We ran r2SCAN on SiO2 [P3121] (α-quartz structure, in biaxial tension in (11-20), equal strains in the plane, free along its normal) and found that its length of the most stretched Si–O bond at 14% biaxial strain is 1.687 Å, its length of the most stretched Si–O bond at 16% biaxial strain is 1.705 Å, its length of the most stretched Si–O bond at 18% biaxial strain is 1.725 Å, its length of the most stretched Si–O bond at 20% biaxial strain is 1.747 Å, its length of the most stretched Si–O bond at 22% biaxial strain is 1.769 Å and its length of the most stretched Si–O bond at 24% biaxial strain is 1.794 Å.